| Formula | Case | Theory | Remark | Shortest bond length Al-O [Å] | Longest bond length Al-O [Å] |
|---|---|---|---|---|---|
| bare amorphous Al2O3 | surface Al atom (bonded to 4 O; 2.4 Å below the adsorbate-free surface's top heavy atom) beside intact adsorbed ZnEt2, coverage 0.90 per nm² | r2SCAN+rVV10 | one small patch, and a learned potential made the glass; at best metastable, as a reacted form is lower; a bond of the surface opens | 1.74 | 1.79 |